At the DFT-r2SCAN level, BaCa2LaPd (space group P4/mmm) shows a volume-normalised absorption cross-section of a small spherical particle in water over 400–700 nm of 38 μm²/μm³ and a volume-normalised absorption cross-section of a small spherical particle in water over 700–1350 nm of 7.8 μm²/μm³.

According to r2SCAN+rVV10, AlCrTe4 (space group P2/m) has a ρ_calc of 6.02 g/cm3.

According to DFT-r2SCAN, Y3Ag2Au (space group P-3m1) has a modulus of elasticity in shear of 30.8 GPa, a Young's modulus of 81.8 GPa, a Poisson's ratio ν of 0.33, a ρ_calc of 8.01 g/cm3, a modulus of hydrostatic compression of 80.0 GPa and a universal elastic anisotropy index of 0.05.

According to DFT-r2SCAN, Y5Sc4 (space group P6_3/mcm) has an electronic DOS at the Fermi energy of 1.02 per eV per atom.